Calculated properties

According to PET-MAD-S 1.6+D3(BJ) (machine-learned potential), ordered K0.5Rb1.5GeI4 (space group Amm2) (remark: doubtful: the cell and its end members may not have kept one structure) has an energy of mixing from Rb2GeI4 and K2GeI4 in the I4/mmm structure of 0.679 meV/atom.